Ga2O3 in the amorphous state, Ga atom (bonded to 5 O; 2.86 Å from the defect) at interstitial H (charge -1; as H on metal; nearest metals Ga at 1.6 Å, Ga at 2.8 Å, Ga at 2.9 Å, Ga at 3.0 Å and Ga at 3.2 Å); HSE06 on r2SCAN geometries (remark: such values missed their lab check; a learned potential made the glass; usually not the lowest form at this charge); ⁷¹Ga quadrupole coupling constant (C_Q) -11.9 MHz
amorphous 1:3:2 indium-gallium-zinc oxide, Ga atom (bonded to 4 O; 2.91 Å from the defect) at an O vacancy holding one H (charge -1; as H on metal; the missing O was bonded to 1 In, 1 Ga and 2 Zn; nearest metals Ga at 1.5 Å, Zn at 1.9 Å, Zn at 2.6 Å, In at 2.7 Å and Ga at 3.6 Å); HSE06 on r2SCAN geometries (remark: such values missed their lab check; a learned potential made the glass; it may ionize in a larger cell; metals trap two of the electrons, and in HSE06 such forms are almost never as stable as charge +1); ⁷¹Ga quadrupole coupling constant (C_Q) 15.8 MHz
amorphous InGaZnO4 (cooled at 3 K/ps), Ga atom (bonded to 5 O; 3.08 Å from the defect) at an O vacancy (charge 0; the missing O was bonded to 3 In and 1 Zn; nearest metals In at 1.4 Å, In at 2.0 Å, In at 2.7 Å, Zn at 2.7 Å and Ga at 3.1 Å); LAK on r2SCAN geometries (remark: such values missed their lab check; a learned potential made the glass; it may ionize in a larger cell); ⁷¹Ga quadrupole coupling constant (C_Q) 21.1 MHz